Computed values

| crystal | symmetry | method | result |
|---|---|---|---|
| LiTlHfF6 | P-31c | DFT-r2SCAN | conduction-band density-of-states effective mass 2.1 m₀; conduction-band effective DOS at 300 K 7.6e+19 per cm³; E_CB2 − E_CB1 0.15 eV; hole mass 1.7 m₀; mh* (DOS) 2.1 m₀; effective density of states in the valence band at 300 K 7.4e+19 per cm³ |
| Fr4PoS | P4/mmm | r²SCAN+rVV10 | conduction-band density-of-states effective mass 0.26 m₀; conduction-band effective DOS at 300 K 3.4e+18 per cm³; E_CB2 − E_CB1 1.00 eV; hole mass 2.6 m₀; mh* (DOS) 4.6 m₀; effective density of states in the valence band at 300 K 2.5e+20 per cm³ |
| NaSrCrO4 | P21/m | r²SCAN+U | conduction-band density-of-states effective mass 13 m₀; conduction-band effective DOS at 300 K 1.1e+21 per cm³; energy distance to the next-lowest conduction band with the same spin orientation 0.00 eV; E_CBM(opposite spin) − E_CBM 0.83 eV; hole mass 8.4 m₀; mh* (DOS) 7.8 m₀ |
| PbBi2Po4 | R-3m | r²SCAN+rVV10 | conduction-band density-of-states effective mass 0.072 m₀; conduction-band effective DOS at 300 K 4.8e+17 per cm³; E_CB2 − E_CB1 0.62 eV; hole mass 0.13 m₀; mh* (DOS) 0.15 m₀; effective density of states in the valence band at 300 K 1.4e+18 per cm³ |